Simulation summary

Cl₂CuK (I-42d)
functional: rev-vdW-DF2
remark: doubtful: it relaxed to a cell whose proportions differ from the given one's by over 8%
cell volume per atom: 24 Å³/atom